Simulation summary

| Crystal | Symmetry | Theory | Result |
|---|---|---|---|
| NaCa2RhO4 | Cmmm, #65 | r2SCAN meta-GGA | electron mass (along b) 0.73 m_e; electron mass (along a) 0.85 m_e; electron mass (along c) 1.0 m_e |
| NbBrCl3 | C2/m, #12 | r2SCAN+rVV10 | electron mass (at 23° from [101]) 1.7 m_e; electron mass (along b) 3.0 m_e; electron mass (at 5° from [10−1]) 4.7 m_e |